{"formula": "cubic scandium oxide", "sg": "Ia-3", "xc": "rev-vdW-DF2", "remark": "not checked against measurements", "ΔH_f [eV atom⁻¹]": -3.7, "experiment": "formation enthalpy -1906.7 kJ/mol (298 K)"}
{"formula": "amorphous phase of In-Ga-Zn-O with 1:1:4 cation stoichiometry", "case": "O atom (bonded to 4 Zn; 3.22 Å from the defect) at an O vacancy (charge 0; the missing O was bonded to 1 In, 1 Ga and 2 Zn; nearest metals Ga at 1.6 Å, Zn at 1.7 Å, In at 2.4 Å, Zn at 2.6 Å and Zn at 3.3 Å)", "xc": "r2SCAN meta-GGA", "remark": "not checked against measurements; a learned potential made the glass; with the core hole its sign may differ", "initial-state O 1s binding energy relative to the average for oxygen in the defect-free film [eV]": -0.17, "initial-state O 1s core-level shift (CLS) from the same atom's binding energy in the pristine structure [eV]": 0.07}
{"formula": "Ru(0001), with a full layer of H in fcc hollows", "case": "N atom (bonded to H, 2 C and Hf) of intact adsorbed Hf(NMe2)4, coverage 0.99 per nm²", "xc": "r2SCAN+rVV10", "remark": "partly dissociated, with a bond stretched by over 18%; a bond of the surface opens", "d(N–H) [Å]": 1.03, "d(N–C) [Å]": 1.47, "d(N–Hf) [Å]": 2.52, "height relative to the topmost heavy atom of the surface before adsorption [Å]": 3.2}
{"formula": "amorphous SiO2 film surface with an areal OH density of 4.1/nm²", "case": "reaction [C2H3O2]* + MoF6 → F* + [C2H3O2]MoF5 at a full inhibitor layer of acetic acid (bound by AcOH + OH* → C2H3O2* + H2O; 3.4 per nm²), 1.45 nm² of surface per supercell", "xc": "HSE06-D3(BJ)//r2SCAN+rVV10", "remark": "not checked against measurements; one patch of a glass that a learned potential made; the separated products may be too high; the slab has a lower form", "overall energy change of reaction from isolated reactants to isolated products [eV]": -0.09}
{"formula": "O-MoCl4*-bearing amorphous TiO2 surface with 4.1 OH per nm², made by O-H* + MoCl5 → O-MoCl4* + HCl", "case": "reaction MoCl4* + H2 → MoHCl3* + HCl, lateral cell area 1.46 nm², under 10 Pa of gas", "xc": "transition-state theory on rev-vdW-DF2//r2SCAN+rVV10", "remark": "not checked against measurements; one patch of a glass that a learned potential made", "log10 of the net rate per site in s⁻¹ at 150 °C, ignoring competing reactions": -12.7, "log10 of the net rate per site in s⁻¹ at 250 °C, ignoring competing reactions": -9.3, "log10 of the net rate per site in s⁻¹ at 350 °C, ignoring competing reactions": -6.9, "log10 of the net rate per site in s⁻¹ at 450 °C, ignoring competing reactions": -5.3}
{"formula": "amorphous InGaZnO4 (cooled at 270 K/ps)", "case": "Ga atom (bonded to 4 O; 3.72 Å from the defect) at interstitial H (charge -1; as H on metal; nearest metals In at 1.8 Å, Zn at 2.1 Å, In at 2.8 Å, Ga at 3.1 Å and Zn at 3.3 Å)", "xc": "LAK on r2SCAN geometries", "remark": "such values missed their lab check; a learned potential made the glass; usually not the lowest form at this charge; includes a lasting rearrangement of the glass", "⁷¹Ga C_Q [MHz]": 17.5}
{"formula": "α-germanium", "case": "Ti on a lattice site, total magnetic moment 1 μB for q = -1 and 2 μB for q = -2, metastable configuration at q = -1", "xc": "HSE06 hybrid DFT", "remark": "it has rearranged away from the named sites; a lower state was found; one charge would lose its carrier to a band; this level is far from its measurements", "mass-weighted structural difference ΔQ = (Σ m_i ΔR_i²)^½ between charge states -1 and -2 [amu^½ Å]": 2.07, "largest shift in atomic position between the relaxed -1 and -2 charge states [Å]": 0.09}
{"formula": "the reaction Al(CH3)3I* + MoI3* → Al(CH3)2I* + Mo(CH3)I3* on Mo(110)", "xc": "harmonic transition-state theory on RPBE//rev-vdW-DF2", "remark": "an adsorbate has partly split; a pose with a barely broken bond is lower; a bond is so stretched that an adsorbate may be little more than its pieces; close to its periodic image, so may depend on the cell's size; the barrier may be far too high, as the path may not begin at the reactant's lowest pose; only an estimate, as no saddle converged; a reactant or product has no intact minimum", "log10 of the forward rate constant in s⁻¹ at 200 °C, per site at unit coverages": 3.9, "log10 of the forward rate constant in s⁻¹ at 300 °C, per site at unit coverages": 5.3, "log10 of the forward rate constant in s⁻¹ at 400 °C, per site at unit coverages": 6.4}
{"formula": "amorphous phase of In-Ga-Zn-O with 3:1:2 cation stoichiometry", "case": "O atom (neighbours Zn at 1.98 Å (which has 4 O), Ga at 2.01 Å (5 O), In at 2.14 Å (5 O), In at 2.37 Å (4 O); 2.31 Å from the defect) at an O vacancy holding one H (charge -1; as H on metal; the missing O was bonded to 2 In and 2 Zn; nearest metals In at 1.3 Å, In at 1.7 Å, In at 2.8 Å, Zn at 3.8 Å and Ga at 3.8 Å)", "xc": "LAK ΔSCF on r2SCAN geometries", "remark": "not checked against measurements; a learned potential made the glass; metals trap two of the electrons, and in HSE06 such forms are almost never as stable as charge +1; without the cell's charged background, about 0.2 eV higher per unit of positive charge", "O 1s BE shift vs. mean O BE of the defect-free film [eV]": -0.91}
{"formula": "hydroxylated monoclinic ZrO2(-111) with 4.5 bridging OH nm⁻²", "case": "reaction O-H* + MoCl5 → O-MoCl4* + HCl, 1.33 nm² of surface per supercell", "xc": "r2SCAN+rVV10", "remark": "not checked against measurements", "reaction energy to the adsorbed products, relative to the separated reactants [eV]": -3.30, "overall energy change of reaction from isolated reactants to isolated products [eV]": -2.68, "energy of desorption of the volatile product [eV]": 0.62}
{"formula": "hydroxylated α-Al2O3(0001), with 15.3 bridging OH per nm²", "case": "Cl atom (in Cl5Si2; bonded to Si; accepting an H bond from O; Cl-Si 2.19 Å; one of 3 alike) of the adsorbed product of the step O-H* + Si2Cl6 → O-Si(SiCl3)Cl2* + HCl (SiCl3 = trichlorosilyl), coverage 0.73 per nm²", "xc": "HSE06 ΔSCF on r2SCAN+rVV10 geometries", "remark": "its lab check passed, but had no case like this; the product may have lower forms", "Cl 2p3/2 binding energy (referenced to the vacuum level of the adsorbate-free surface, calibrated to one measured line) [eV]": 202.41}
{"formula": "SiHI2(a) → SiI2(a) + H(a) on CoSi2(110)-Co/Si", "xc": "harmonic transition-state theory on RPBE//rev-vdW-DF2", "remark": "an adsorbate has partly split", "log10 of the reverse rate coefficient in s⁻¹ per surface site at 300 °C, for unit coverages of the reacting species": 12.0}
{"formula": "monoclinic hafnium oxide", "sg": "P21/c", "case": "interstitial Mo atom, charge -1, spin 1/2, about C1 symmetry, nucleus: Hf with 7 O at 2.04 to 2.25 Å, 5.28 Å from the atom with the most spin", "xc": "HSE06 hybrid DFT", "remark": "hardly checked against measurements for such a metal; the isotropic part lacks core polarization", "¹⁷⁷Hf HFC principal value A_ii (lowest in magnitude) [MHz]": 5.27, "¹⁷⁷Hf A-tensor eigenvalue of intermediate magnitude [MHz]": 5.46, "hafnium-177 hyperfine interaction tensor eigenvalue farthest from zero [MHz]": 7.27}
{"formula": "regular Ga-O bond near the interface of Al2O3 on Ga-terminated GaAs(001)", "case": "0.6 Å into the amorphous Al2O3 from interface 1, the upper cation-terminated (001) face of GaAs against Al2O3, total charge 0, reaction: Ga-O + H2 → Ga-H + H-O", "xc": "r2SCAN+rVV10 + transition-state theory with a kT/h prefactor", "remark": "one path at one site in one model; not checked against measurements", "log₁₀ of the forward reaction rate (s⁻¹) including zero-point energy at 125 °C": 1.2, "log₁₀ of the forward reaction rate (s⁻¹) including zero-point energy at 400 °C": 6.2, "log10 of the reverse-reaction rate per second with zero-point vibrational energy correction, 125 °C": 9.0, "log10 of the reverse-reaction rate per second with zero-point vibrational energy correction, 400 °C": 10.8}
{"formula": "Ru(Me-amd)2(CO)2 adsorbed on Al-terminated RuAl(100)", "case": "Me-amd: N,N'-dimethylacetamidinate", "xc": "detailed balance with unit sticking on rev-vdW-DF2", "remark": "this method missed its lab check on binding energies", "log10 of the desorption rate constant in s⁻¹ at 200 °C": -0.9, "log10 of the desorption rate constant in s⁻¹ at 300 °C": 3.2, "log10 of the desorption rate constant in s⁻¹ at 400 °C": 6.0}
{"formula": "the gas-phase reaction Hf(NMe2)3(acac) → Hf(NMe2)3 + acac", "case": "acac: acetylacetonato", "xc": "ωB97M(2)//PBE0-D3(BJ)", "remark": "not checked against measurements", "BDE at 298 K [kJ mol⁻¹]": 537.6}
{"formula": "beta-Si3N4", "sg": "P63/m", "case": "Se on N's site, on the N site with 3 Si neighbours at a mean 1.73 Å, net spin 1 μB at charge 0 and 0 μB at charge -1", "xc": "DD-r2SCAN", "remark": "one charge is never the lowest (negative U)", "mass-weighted structural difference ΔQ = (Σ m_i ΔR_i²)^½ between charge states 0 and -1 [amu^½ Å]": 2.22, "largest shift in atomic position between the relaxed 0 and -1 charge states [Å]": 0.38}
{"formula": "NiAl", "sg": "Pm-3m", "case": "free-standing 1.86 nm thick (100) film, 13 atomic layers, both faces Al-terminated", "xc": "PBEsol on rescaled r2SCAN geometries", "Fermi-level DOS per atom [states/(eV atom)]": 0.504}
{"formula": "Ne + Cl system (two neutral atoms in free space)", "case": "lowest state found, referenced to the free atoms", "xc": "scalar-relativistic MP2", "remark": "not checked against measurements", "V(r = 1.6 Å) [eV]": 4.492, "V(r = 1.8 Å) [eV]": 2.128, "V(r = 2 Å) [eV]": 0.979, "V(r = 2.2 Å) [eV]": 0.435, "V(r = 2.4 Å) [eV]": 0.182, "V(r = 2.6 Å) [eV]": 0.069}
{"formula": "(100) surface of δ-ZnCl2", "case": "reaction Zn* + CH3CN(g) → Zn(CH3CN)* at a top Zn atom (originally bonded to 4 Cl), periodic surface cell, 1.82 nm² in area", "xc": "rev-vdW-DF2//r2SCAN+rVV10", "remark": "not checked against measurements", "reaction energy of ligand uptake [eV]": -0.41}
{"formula": "reaction NiCp2* → Ni(Cp)* + (Cp)* on Si-terminated NiSi2(111)", "xc": "harmonic transition-state theory on RPBE//rev-vdW-DF2", "remark": "DFT didn't follow the whole path", "log₁₀ of the forward rate constant k_f (s⁻¹) at 200 °C": 6.2, "log₁₀ of the forward rate constant k_f (s⁻¹) at 300 °C": 7.4, "log₁₀ of the forward rate constant k_f (s⁻¹) at 400 °C": 8.3, "log10 of the reverse rate coefficient in s⁻¹ per surface site at 300 °C, for unit coverages of the reacting species": -5.4, "log10 of the reactive uptake coefficient per gas-surface collision at T = 300 °C": -10.8}
{"formula": "gaseous OsO2⁺", "case": "cation of: osmium dioxide", "xc": "ωB97M-V//ωB97X-D3(BJ)", "remark": "spin-contaminated", "multiplicity of the electronic ground state": 2}
{"formula": "polar orthorhombic Pca21 phase of ZrO2 in which yttrium replaces 12.5% of the cations, filling consecutive cation planes normal to c one at a time, and 3.12% of the oxygen atoms are removed for charge balance", "case": "0 GPa, relaxed Zr28Y4O62 supercell, single domain, 1-axis on the long axis, 3-axis on the polarization vector as defined from cubic fluorite", "xc": "HSE06 hybrid DFT", "remark": "not checked against measurements; the polar phase is strongly distorted", "piezoelectric tensor component d31 [pm/V]": 1.7, "piezoelectric tensor component d32 [pm/V]": -3.5, "piezoelectric tensor component d15 [pm/V]": 1.2, "piezoelectric tensor component d24 [pm/V]": 13.7}
{"formula": "(100) surface of TiN, initially bare, with 1.4 chlorine atoms added per square nanometer", "case": "recoil ejection of Cl from the surface, individual trajectory of chlorine recoiling perpendicularly outward from the very top of the slab, initial kinetic energy 4.477 eV, 1 Cl–Ti bond to the surface, 0 K, 0.71 nm² cell", "xc": "r2SCAN molecular dynamics", "remark": "the fragment may still share charge with the slab where its flight was stopped", "normal translational energy E_n of Cl at time 10.5 fs [eV]": 3.89, "normal translational energy E_n of Cl at time 22.88 fs [eV]": 2.99, "normal translational energy E_n of Cl at time 37.06 fs [eV]": 2.29, "normal translational energy E_n of Cl at time 50.33 fs [eV]": 1.89, "normal translational energy E_n of Cl at time 67.17 fs [eV]": 1.63}